First-principles data

Calculations on an In atom (bonded to 5 O and 1 H; to 6 O without the defect; 1.92 Å from the defect) at an O vacancy holding one H (charge +1; as H on metal; the missing O was bonded to 1 In, 1 Ga and 2 Zn; nearest metals Zn at 1.6 Å, In at 2.2 Å, Zn at 2.6 Å, Ga at 3.1 Å and In at 3.4 Å) in amorphous InGaZnO4 (cooled at 270 K/ps) with r²SCAN (remark: such values missed their lab check, which had only other elements; a learned potential made the glass; includes a lasting rearrangement of the glass) yield a ¹¹⁵In nuclear quadrupole coupling constant (C_Q) of -95 MHz and an electric-field-gradient (EFG) asymmetry η of 0.89. Calculations on the etch step (*O)2SiF2 + FNO(g) → (*O)SiF3 + *ONO (FNO breaking the Si-O back bond) on amorphous SiO₂ with a surface F coverage of 4.1 nm⁻² (cleavage of the 1.61 Å bond of the Si initially coordinated by F at 1.56 and 1.58 Å and O at 1.60 and 1.61 Å, cell area 1.45 nm²) with r2SCAN+rVV10 (remark: one patch of a glass that a learned potential made; one site of one small amorphous model; the surface is metastable, as it has a lower form) yield a change in zero-point energy from the adsorbed reactant to the transition state of 0.01 eV, a ZPE correction to E_TS (referenced to the separated reactants) of 0.03 eV, a ΔE_ZPE of adsorption into the pre-reaction state of 0.02 eV and a ZPE correction to the reaction energy (separated reactants → product) of 0.03 eV. Calculations on InMe3 adsorbed on bare bixbyite Y2O3(111) (molecular adsorbate, areal density 0.52 nm⁻²) with r2SCAN+rVV10 yield a shortest C(adsorbate)-Y(surface) bond length of 2.80 angstrom, a shortest In(adsorbate)-O(surface) bond length of 2.17 angstrom, a largest Δd(In-C) on adsorption of 0.082 angstrom and a largest Δd(C-H) on adsorption of 0.012 angstrom. Calculations on tetragonal Sc₃MgRu₂ [No. 123] with r²SCAN (remark: not checked against measurements) yield a G/A (ballistic) across (001) of 0.564 ×10¹⁵ S/m², a G/A (ballistic) across (100) of 0.524 ×10¹⁵ S/m², a G/A (ballistic) across (110) of 0.596 ×10¹⁵ S/m², a G/A (ballistic) across (101) of 0.573 ×10¹⁵ S/m², a G/A (ballistic) across (111) of 0.611 ×10¹⁵ S/m² and a mean ballistic G/A, averaged over all planes of 0.612 ×10¹⁵ S/m².